Q: What does r2SCAN give for Hf₃Mo₂Pt [P3̄m1]?
A: The interband contribution to ε_2 at 0.5 eV is 120, the interband contribution to ε_2 at 0.75 eV is 46, the interband contribution to ε_2 at 1 eV is 30, the interband contribution to ε_2 at 1.25 eV is 33, the interband contribution to ε_2 at 1.5 eV is 33 and the interband contribution to ε_2 at 2 eV is 26.

Q: What does r2SCAN+rVV10 give for NaTeBr₄ [Cccm]?
A: The interband contribution to ε_2 at 0.5 eV is 13, the interband contribution to ε_2 at 0.75 eV is 2.7, the interband contribution to ε_2 at 1 eV is 0.95, the interband contribution to ε_2 at 1.25 eV is 0.36, the interband contribution to ε_2 at 1.5 eV is 0.20 and the interband contribution to ε_2 at 2 eV is 1.4.